baddeleyite (ZrO$_{2}$), complex formed by a tantalum dopant on a zirconium site and a silicon dopant on a zirconium site (TaZr–SiZr), charge -1 / r²SCAN / Bader charge on a single Zr atom at 3.8 Å from the defect centre: 2.64 e / Bader charge on a single Zr atom at 4.3 Å from the defect centre: 2.65 e / Bader charge on a single O atom at 4.3 Å from the defect centre: -1.30 e / Bader charge on a single O atom at 4.9 Å from the defect centre: -1.36 e / Bader charge on a single Zr atom at 5.0 Å from the defect centre: 2.65 e / Bader charge on a single O atom at 5.5 Å from the defect centre: -1.36 e